Task: estimate the r²SCAN+rVV10 result for orthorhombic K4Au2BiSb (Amm2).
Answer: avg. Bader charge (K) 0.75 e, avg. Bader charge (Au) -0.70 e, avg. Bader charge (Bi) -0.81 e and avg. Bader charge (Sb) -0.81 e